Calculated properties

[perturbation theory (r²SCAN)] MgCd3Se4 in I-42m: electronic dielectric constant supplied to AMSET = 5.7
[perturbation theory (r²SCAN)] TeSe3O in P1: electronic dielectric constant supplied to AMSET = 8.7
[perturbation theory (r²SCAN)] monoclinic Zn4P6S18 in C2/m, no. 12: electronic dielectric constant supplied to AMSET = 4.9
[perturbation theory (r²SCAN)] hexagonal Sr3AsP2 in P-62m, no. 189, temperature: 600, bands: hse06, carriers: holes, doping: 19: electronic dielectric constant supplied to AMSET = 6.8
[perturbation theory (r²SCAN)] rhombohedral AlZnPS in R3m, no. 160: electronic dielectric constant supplied to AMSET = 6.3
[perturbation theory (r²SCAN)] Sr5P8 in C2/m: electronic dielectric constant supplied to AMSET = 7.9
[perturbation theory (r²SCAN)] ottemannite ditin trisulfide, temperature: 300, bands: hse06, carriers: electrons, doping: 19: electronic dielectric constant supplied to AMSET = 8.6
[perturbation theory (r²SCAN)] Rb2Te3 in Pnma, temperature: 600, bands: hse06, carriers: electrons, doping: 19: electronic dielectric constant supplied to AMSET = 7.0
[perturbation theory (r²SCAN)] rhombohedral ordered Mg2Ge0.5Si0.5 in R-3m, no. 166, temperature: 300, bands: hse06, carriers: holes, doping: 19: electronic dielectric constant supplied to AMSET = 12.8
[perturbation theory (r²SCAN)] Tl2P2S6 in Immm: electronic dielectric constant supplied to AMSET = 5.8
[perturbation theory (r²SCAN)] monoclinic Bi2Pb2O2S3 in C2/m, no. 12, temperature: 900, bands: hse06, carriers: electrons, doping: 19: electronic dielectric constant supplied to AMSET = 10.0
[perturbation theory (r²SCAN)] MgTeO4 in P2/c: electronic dielectric constant supplied to AMSET = 3.6